First-principles data

Within r2SCAN meta-GGA, MgMn2Ge (Cmcm, #63) is found to have a maximum local magnetic moment of 3.76 μ_B, a saturation magnetization of 0.00 T, an unsigned degree of spin polarisation at EF of 0.0 % and a FM stabilisation energy against the most favourable competing order of -85 meV per magnetic atom.